Simulation summary

Within r2SCAN+rVV10, a surface Mo atom (bonded to 10 Mo, and to Si of the adsorbate; level with the adsorbate-free surface's top heavy atom; one of 2 alike) beside reacted SiH3Cl (split into SiH2 (on Mo), H (on Mo) and Cl (on Mo)) on bare (110)-oriented molybdenum surface (coverage 0.89 per nm²) (remark: other products may be lower) is found to have a shortest Mo–Mo bond length of 2.64 angstrom, a largest bonded Mo–Mo distance of 3.21 angstrom and a distance from surface Mo to the bonded Si atom of the adsorbate of 2.46 angstrom.